Computed values

Task: estimate the harmonic transition-state theory on rev-vdW-DF2 result for the surface step CCHCHCHC* + O* → CCHCCHC* + OH* on the (0001) face of ruthenium (remark: this method missed its lab check on barriers; the barrier may be too low, as DFT didn't follow the whole path).
Answer: log10 k_fwd (s⁻¹ per site, unit coverages) at 200 °C -12.1, log10 k_fwd (s⁻¹ per site, unit coverages) at 300 °C -7.7, log10 k_fwd (s⁻¹ per site, unit coverages) at 400 °C -4.6 and 300 °C reverse rate constant per site at unit coverages, log10(k/s⁻¹) 2.6

Task: estimate the harmonic transition-state theory on RPBE//rev-vdW-DF2 result for the surface step NH3* + F* → NH2* + HF* on the (111) face of molybdenum (remark: a lower minimum lies just before the saddle).
Answer: log10 k_fwd (s⁻¹ per site, unit coverages) at 200 °C 0.6, log10 k_fwd (s⁻¹ per site, unit coverages) at 300 °C 2.6 and log10 k_fwd (s⁻¹ per site, unit coverages) at 400 °C 3.9